{"compound": "amorphous oxide of In and Zn in the atomic ratio 5:1", "system": "In atom (bonded to 6 O; 3.91 Å from the defect) at an O vacancy holding one H (charge -1; as H on metal; the missing O was bonded to 3 In; nearest metals In at 1.8 Å, In at 2.1 Å, In at 2.4 Å, In at 3.4 Å and In at 3.6 Å)", "method": "LAK on r2SCAN geometries", "remark": "such values missed their lab check, which had only other elements; a learned potential made the glass; it may ionize in a larger cell; metals trap two of the electrons, and in HSE06 such forms are almost never as stable as charge +1; the sign means little, as η is near 1", "¹¹⁵In NMR quadrupolar coupling parameter C_Q [MHz]": -152}
{"compound": "amorphous In-Ga-Zn oxide (In:Ga:Zn = 3:1:1)", "system": "In atom (bonded to 4 O; to 6 O without the defect; 2.21 Å from the defect) at an O vacancy (charge 0; the missing O was bonded to 2 In, 1 Ga and 1 Zn; nearest metals Ga at 1.4 Å, In at 2.0 Å, In at 2.2 Å, Zn at 2.6 Å and Ga at 3.2 Å)", "method": "HSE06 on r2SCAN geometries", "remark": "such values missed their lab check, which had only other elements; a learned potential made the glass; it may ionize in a larger cell; the sign means little, as η is near 1", "¹¹⁵In NMR quadrupolar coupling parameter C_Q [MHz]": 290}
{"compound": "a-In–Ga–Zn–O with cation ratio In:Ga:Zn = 3:2:1", "system": "In atom (neighbours O at 2.08, 2.12, 2.13, 2.33 and 2.38 Å; H at 1.93 Å; nearest metal In at 3.12 Å; 1.93 Å from the defect) at an O vacancy holding one H (charge +1; as H on metal; the missing O was bonded to 3 In and 1 Ga; nearest metals In at 2.1 Å, In at 2.3 Å, In at 2.3 Å, Ga at 2.4 Å and Ga at 3.7 Å)", "method": "DFT-r2SCAN", "remark": "such values missed their lab check, which had only other elements; a learned potential made the glass", "¹¹⁵In NMR quadrupolar coupling parameter C_Q [MHz]": 337, "EFG tensor asymmetry": 0.37}
{"compound": "a-In–Ga–Zn–O with cation ratio In:Ga:Zn = 10:1:1", "system": "In atom (bonded to 6 O at 2.10 to 2.37 Å), sample 6, generated by quenching, no defect introduced", "method": "LAK on r2SCAN geometries", "remark": "such values missed their lab check, which had only other elements; a learned potential made the glass", "¹¹⁵In NMR quadrupolar coupling parameter C_Q [MHz]": -183}
{"compound": "amorphous oxide of In and Ga in the atomic ratio 3:1", "system": "In atom (bonded to 5 O; to 6 O without the defect; 2.61 Å from the defect) at an O vacancy (charge +2; the missing O was bonded to 4 In; nearest metals In at 2.1 Å, In at 2.2 Å, In at 2.4 Å, In at 2.6 Å and In at 3.5 Å)", "method": "LAK on r2SCAN geometries", "remark": "such values missed their lab check, which had only other elements; a learned potential made the glass; the structure isn't a minimum in HSE06", "¹¹⁵In NMR quadrupolar coupling parameter C_Q [MHz]": 353}
{"compound": "a-In–Ga–Zn–O with cation ratio In:Ga:Zn = 2:1:1", "system": "In atom (bonded to 6 O; 2.77 Å from the defect) at interstitial H (charge -1; as H on metal; nearest metals In at 1.8 Å, In at 2.1 Å, In at 2.8 Å, Ga at 3.1 Å and In at 3.2 Å)", "method": "LAK on r2SCAN geometries", "remark": "such values missed their lab check, which had only other elements; a learned potential made the glass; usually not the lowest form at this charge", "¹¹⁵In NMR quadrupolar coupling parameter C_Q [MHz]": 272}
{"compound": "low-density non-crystalline InGaZnO4 (mass density 4.75 g/cm³)", "system": "In atom (bonded to 6 O; 3.16 Å from the defect) at an O vacancy (charge +2; the missing O was bonded to 2 In and 1 Ga; nearest metals Ga at 2.1 Å, In at 2.3 Å, In at 3.2 Å, In at 3.2 Å and Zn at 4.0 Å)", "method": "HSE06 on r2SCAN geometries", "remark": "such values missed their lab check, which had only other elements; a learned potential made the glass; includes a lasting rearrangement of the glass", "¹¹⁵In NMR quadrupolar coupling parameter C_Q [MHz]": -298}
{"compound": "In2O3 in the amorphous state", "system": "In atom (bonded to 4 O and 1 H; to 5 O without the defect; 2.37 Å from the defect) at an O vacancy holding one H (charge +1; as H on metal; the missing O was bonded to 4 In; nearest metals In at 2.0 Å, In at 2.3 Å, In at 2.4 Å, In at 2.8 Å and In at 4.0 Å)", "method": "HSE06 on r2SCAN geometries", "remark": "such values missed their lab check, which had only other elements; a learned potential made the glass", "¹¹⁵In NMR quadrupolar coupling parameter C_Q [MHz]": -251}
{"compound": "amorphous oxide of In and Ga in the atomic ratio 2:1", "system": "In atom (bonded to 5 O; to 6 O without the defect; 3.88 Å from the defect) at an O vacancy holding one H (charge +1; as H on metal; the missing O was bonded to 2 In and 2 Ga; nearest metals Ga at 2.0 Å, In at 2.0 Å, In at 2.2 Å, Ga at 2.5 Å and Ga at 3.7 Å)", "method": "HSE06 on r2SCAN geometries", "remark": "such values missed their lab check, which had only other elements; a learned potential made the glass", "¹¹⁵In NMR quadrupolar coupling parameter C_Q [MHz]": 359}
{"compound": "amorphous oxide of In and Zn in the atomic ratio 2:1", "system": "In atom (neighbours O at 2.06, 2.09, 2.11, 2.20, 2.35 and 2.35 Å; nearest metal In at 2.99 Å; 2.77 Å from the defect) at interstitial H (charge +1; as a hydroxyl; nearest metals Zn at 2.4 Å, In at 2.8 Å, In at 2.8 Å, In at 2.9 Å and In at 3.2 Å)", "method": "LAK on r2SCAN geometries", "remark": "such values missed their lab check, which had only other elements; a learned potential made the glass", "¹¹⁵In NMR quadrupolar coupling parameter C_Q [MHz]": -232, "EFG tensor asymmetry": 0.41}
{"compound": "amorphous oxide of In and Zn in the atomic ratio 1:2", "system": "In atom (bonded to 5 O; 3.41 Å from the defect) at interstitial H (charge -1; as H on metal; nearest metals Zn at 1.6 Å, In at 1.8 Å, Zn at 2.3 Å, Zn at 3.3 Å and In at 3.4 Å)", "method": "LAK on r2SCAN geometries", "remark": "such values missed their lab check, which had only other elements; a learned potential made the glass; usually not the lowest form at this charge; the sign means little, as η is near 1", "¹¹⁵In NMR quadrupolar coupling parameter C_Q [MHz]": -219}
{"compound": "amorphous In-Ga oxide (In:Ga = 1:1)", "system": "In atom (bonded to 6 O at 2.10 to 2.45 Å), defect-free, quenched sample 5", "method": "r2SCAN with semicore states", "remark": "such values missed their lab check, which had only other elements; a learned potential made the glass; the sign means little, as η is near 1", "¹¹⁵In NMR quadrupolar coupling parameter C_Q [MHz]": -228}
{"compound": "a-In–Ga–Zn–O with cation ratio In:Ga:Zn = 3:1:2", "system": "In atom (with a share of the trapped electrons; neighbours O at 2.15, 2.21, 2.24, 2.28 and 2.40 Å; nearest metal In at 2.78 Å; 2.86 Å from the defect) at interstitial H (charge -1; as a hydroxyl; nearest metals Ga at 2.3 Å, Zn at 2.5 Å, In at 2.6 Å, In at 2.8 Å and Zn at 2.8 Å)", "method": "LAK on r2SCAN geometries", "remark": "such values missed their lab check, which had only other elements; a learned potential made the glass; it may ionize in a larger cell; metals trap two of the electrons, and in HSE06 such forms are almost never as stable as charge +1", "¹¹⁵In NMR quadrupolar coupling parameter C_Q [MHz]": -260, "EFG tensor asymmetry": 0.82}
{"compound": "amorphous In-Ga-Zn oxide (In:Ga:Zn = 4:2:3)", "system": "In atom (bonded to 6 O; 3.97 Å from the defect) at an O vacancy holding one H (charge -1; as H on metal; the missing O was bonded to 3 In and 1 Zn; nearest metals In at 2.0 Å, In at 2.0 Å, Zn at 2.3 Å, In at 2.7 Å and Zn at 3.2 Å)", "method": "DFT-r2SCAN", "remark": "such values missed their lab check, which had only other elements; a learned potential made the glass; it may ionize in a larger cell; metals trap two of the electrons, and in HSE06 such forms are almost never as stable as charge +1", "¹¹⁵In NMR quadrupolar coupling parameter C_Q [MHz]": -174, "EFG tensor asymmetry": 0.74}
{"compound": "amorphous oxide of In and Zn in the atomic ratio 1:1", "system": "In atom (neighbours O at 2.11, 2.12, 2.15 and 2.15 Å; H at 1.88 Å; nearest metal In at 3.19 Å; 1.88 Å from the defect) at interstitial H (charge -1; as H on metal; nearest metals In at 1.9 Å, In at 2.0 Å, In at 2.6 Å, In at 3.2 Å and In at 3.5 Å)", "method": "LAK on r2SCAN geometries", "remark": "such values missed their lab check, which had only other elements; a learned potential made the glass; usually not the lowest form at this charge", "¹¹⁵In NMR quadrupolar coupling parameter C_Q [MHz]": 184, "EFG tensor asymmetry": 0.15}
{"compound": "a-In–Ga–Zn–O with cation ratio In:Ga:Zn = 2:1:2", "system": "In atom (bonded to 6 O; 3.68 Å from the defect) at an O vacancy holding one H (charge +1; as H on metal; the missing O was bonded to 2 In and 1 Ga; nearest metals In at 2.0 Å, Ga at 2.0 Å, In at 2.1 Å, Ga at 3.2 Å and Zn at 3.6 Å)", "method": "LAK on r2SCAN geometries", "remark": "such values missed their lab check, which had only other elements; a learned potential made the glass; includes a lasting rearrangement of the glass", "¹¹⁵In NMR quadrupolar coupling parameter C_Q [MHz]": -296}
{"compound": "a-In–Ga–Zn–O with cation ratio In:Ga:Zn = 1:2:1", "system": "In atom (bonded to 5 O; 2.94 Å from the defect) at an O vacancy holding two H (charge +2; as one H on metal and a hydroxyl; the missing O was bonded to 1 In, 1 Ga and 1 Zn; nearest metals Zn at 1.9 Å, Ga at 2.1 Å, In at 2.9 Å, Ga at 3.3 Å and Ga at 3.3 Å)", "method": "LAK on r2SCAN geometries", "remark": "such values missed their lab check, which had only other elements; a learned potential made the glass", "¹¹⁵In NMR quadrupolar coupling parameter C_Q [MHz]": 156}
{"compound": "a-In–Ga–Zn–O with cation ratio In:Ga:Zn = 5:1:6", "system": "In atom (bonded to 5 O at 2.07 to 2.14 Å), sample 5, generated by quenching, no defect introduced", "method": "LAK on r2SCAN geometries", "remark": "such values missed their lab check, which had only other elements; a learned potential made the glass", "¹¹⁵In NMR quadrupolar coupling parameter C_Q [MHz]": 160}
{"compound": "a-In–Ga–Zn–O with cation ratio In:Ga:Zn = 2:3:1", "system": "In atom (bonded to 6 O; to 5 O without the defect; 2.84 Å from the defect) at an O vacancy (charge +2; the missing O was bonded to 4 In; nearest metals In at 2.2 Å, In at 2.4 Å, In at 2.6 Å, Ga at 2.7 Å and In at 2.8 Å)", "method": "HSE06 on r2SCAN geometries", "remark": "such values missed their lab check, which had only other elements; a learned potential made the glass", "¹¹⁵In NMR quadrupolar coupling parameter C_Q [MHz]": 380}
{"compound": "a-In–Ga–Zn–O with cation ratio In:Ga:Zn = 1:3:2", "system": "In atom (bonded to 6 O; 3.08 Å from the defect) at interstitial H (charge -1; as a hydroxyl; nearest metals Ga at 2.4 Å, Zn at 2.5 Å, In at 2.6 Å, Zn at 2.8 Å and Zn at 2.8 Å)", "method": "DFT-r2SCAN", "remark": "such values missed their lab check, which had only other elements; a learned potential made the glass; metals trap two of the electrons, and in HSE06 such forms are almost never as stable as charge +1", "¹¹⁵In NMR quadrupolar coupling parameter C_Q [MHz]": 203, "EFG tensor asymmetry": 0.20}
{"compound": "amorphous In-Ga-Zn oxide (In:Ga:Zn = 4:1:1)", "system": "In atom (bonded to 6 O at 2.10 to 2.28 Å), defect-free, quenched sample 5", "method": "r2SCAN with semicore states", "remark": "such values missed their lab check, which had only other elements; a learned potential made the glass", "¹¹⁵In NMR quadrupolar coupling parameter C_Q [MHz]": -221}
{"compound": "amorphous oxide of In and Ga in the atomic ratio 1:5", "system": "In atom (bonded to 6 O; 2.61 Å from the defect) at interstitial H (charge +1; as a hydroxyl; nearest metals Ga at 2.3 Å, In at 2.6 Å, Ga at 2.7 Å, In at 2.9 Å and In at 2.9 Å)", "method": "DFT-r2SCAN", "remark": "such values missed their lab check, which had only other elements; a learned potential made the glass", "¹¹⁵In NMR quadrupolar coupling parameter C_Q [MHz]": -156, "EFG tensor asymmetry": 0.82}
{"compound": "amorphous oxide of In and Zn in the atomic ratio 1:5", "system": "In atom (bonded to 5 O; 3.69 Å from the defect) at an O vacancy holding one H (charge +1; as H on metal; the missing O was bonded to 4 Zn; nearest metals Zn at 1.9 Å, Zn at 2.0 Å, Zn at 2.1 Å, Zn at 2.1 Å and Zn at 3.5 Å)", "method": "HSE06 on r2SCAN geometries", "remark": "such values missed their lab check, which had only other elements; a learned potential made the glass", "¹¹⁵In NMR quadrupolar coupling parameter C_Q [MHz]": 252}
{"compound": "a-In–Ga–Zn–O with cation ratio In:Ga:Zn = 2:1:3", "system": "In atom (neighbours O at 2.07, 2.14, 2.19 and 2.24 Å; H at 1.89 Å; nearest metal Zn at 2.99 Å; 1.89 Å from the defect) at an O vacancy holding two H (charge +2; as one H on metal and a hydroxyl; the missing O was bonded to 4 In; nearest metals In at 2.2 Å, In at 2.2 Å, In at 2.5 Å, Zn at 3.0 Å and In at 3.1 Å)", "method": "LAK on r2SCAN geometries", "remark": "such values missed their lab check, which had only other elements; a learned potential made the glass; includes a lasting rearrangement of the glass", "¹¹⁵In NMR quadrupolar coupling parameter C_Q [MHz]": 269, "EFG tensor asymmetry": 0.57}